First-principles data

PET-OMat-S (machine-learned potential) predicts that a neutral Ge antisite on the Si site (Ge$_{Si}$) (next to 1 Ge and 3 Si) in ordered Si$_{0.875}$Ge$_{0.125}$ in P$\bar{4}$3m, No. 215 (32-atom cell, Ge-rich) has a ΔE$_f$ of 0.05 eV.

DFT (PBEsol) gives a neutral N antisite on the C site (N$_{C}$) in Nb$_2$CN in Imm2, No. 44 (32-atom cell, from the pure elements) a ΔE$_f$ of -2.33 eV.

DFT (PBEsol) gives a neutral Pb interstitial in rock-salt PbSe in Fm-3m (32-atom cell, Pb-rich) (remark: doubtful) a ΔE$_f$ of 2.58 eV.

r2SCAN meta-GGA predicts that a neutral vacant Si site (Va$_{Si}$) in TaSiC$_2$ in R3m, No. 160 (28-atom cell, from the pure elements) has a ΔE$_f$ of 3.28 eV.

DFT-LDA predicts that a neutral Mg-on-Zn antisite in MgZnO2 in R-3m (28-atom cell, from the pure elements) has a ΔE$_f$ of -3.02 eV.

PBE+D3(BJ) predicts that a neutral vacancy (Va$_{Se}$) in gray selenium (Se) (27-atom cell, from the pure elements) has a ΔE$_f$ of 1.41 eV.

PBE+D3(BJ) gives neutral H in an interstitial position (H$_{i}$) in Li$_6$ZnO$_4$ in P4$_2$/nmc, No. 137 (44-atom cell, from the pure elements) (remark: doubtful: it includes the strain energy of another functional's geometry) a ΔE$_f$ of 2.23 eV.

r2SCAN meta-GGA gives a neutral S vacancy in a sheet of SnSSe (36-atom cell, from the pure elements) (remark: doubtful: it includes the strain energy of another functional's geometry) a ΔE$_f$ of 1.74 eV.

optB88-vdW gives a neutral Se self-interstitial (Se$_{i}$) in ordered GaSe$_{0.75}$S$_{0.25}$ in Imm2, No. 44 (32-atom cell, from the pure elements) (remark: doubtful: it includes the strain energy of another functional's geometry) a ΔE$_f$ of 2.32 eV.

r2SCAN meta-GGA gives a neutral vacant Si site (Va$_{Si}$) in epsilon-FeSi-type nickel monosilicide (32-atom cell, Si-rich) a ΔE$_f$ of -0.86 eV.

DFT (PBEsol) predicts that a neutral Si-on-Ge antisite in Ge3Si3N8 in R-3m (28-atom cell, from the pure elements) has a ΔE$_f$ of -2.43 eV.

PET-OMat-S (machine-learned potential) gives a neutral vacant C site (Va$_{C}$) in tin monocarbide in I$\bar{4}$m2, No. 119 (under -1.5% of biaxial strain in the (001) plane, 32-atom cell, Sn-rich) a ΔE$_f$ of 1.75 eV.

PW91 predicts that a neutral P interstitial in SrLa2P2Cl2 in Cc (28-atom cell, from the pure elements) (remark: doubtful: it includes the strain energy of another functional's geometry) has a ΔE$_f$ of 1.89 eV.

DFT (PBEsol) predicts that a neutral Fe antisite on the Ta site (Fe$_{Ta}$) in CaTaFe$_4$ in F$\bar{4}$3m, No. 216 (24-atom cell, from the pure elements) has a ΔE$_f$ of 0.98 eV.

rev-vdW-DF2 gives a neutral vacant W site (Va$_{W}$) in TaW$_2$Si$_6$ in C2/m, No. 12 (27-atom cell, from the pure elements) (remark: doubtful: it includes the strain energy of another functional's geometry) a ΔE$_f$ of 3.26 eV.

PET-OMat-S (machine-learned potential) predicts that a neutral vacant C site (Va$_{C}$) in GeSi$_4$C in P3m1, No. 156 (24-atom cell, from the pure elements) has a ΔE$_f$ of -0.77 eV.

PBE+D3(BJ) gives a neutral vacant S site (Va$_{S}$) in Cd$_3$SSe$_2$ in P$\bar{3}$m1, No. 164 (24-atom cell, from the pure elements) (remark: doubtful: it includes the strain energy of another functional's geometry) a ΔE$_f$ of 2.53 eV.

SevenNet-l3i5 (machine-learned potential) predicts that a neutral Ta vacancy in TaNbN in P31m (27-atom cell, from the pure elements) has a ΔE$_f$ of 3.15 eV.

r2SCAN meta-GGA predicts that a neutral Sn vacancy in half-Heusler TiPtSn in F-43m (24-atom cell, from the pure elements) has a ΔE$_f$ of 4.41 eV.

As measured, Pt (Fm-3m) has a vacancy formation energy of 1.4 eV (quenched-in resistivity). r2SCAN meta-GGA predicts that a neutral Pt vacancy in Pt in Fm-3m (27-atom cell, from the pure elements) has a ΔE$_f$ of 0.55 eV.

PBE+D4 predicts that a neutral Se antisite on the In site (Se$_{In}$) (site 5 of 5) in ordered In$_{0.625}$Ga$_{0.375}$Se$_{0.625}$S$_{0.375}$ in P1, No. 1 (32-atom cell, from the pure elements) (remark: doubtful: it includes the strain energy of another functional's geometry) has a ΔE$_f$ of 2.07 eV.

DFT (PBEsol) gives a neutral vacant Sc site (Va$_{Sc}$) in ScInGaN$_3$ in Imm2, No. 44 (under -2.4% of biaxial strain in the (001) plane ({001} on the underlying tetragonal axes), 30-atom cell, from the pure elements) a ΔE$_f$ of 9.51 eV.

DFT-LDA predicts that a neutral P interstitial in Ga2Al2PAs3 in P3m1 (32-atom cell, from the pure elements) (remark: doubtful: it includes the strain energy of another functional's geometry) has a ΔE$_f$ of 2.19 eV.

r2SCAN meta-GGA gives a neutral vacant Au site (Va$_{Au}$) in half-Heusler YAuSn (24-atom cell, from the pure elements) a ΔE$_f$ of 1.83 eV.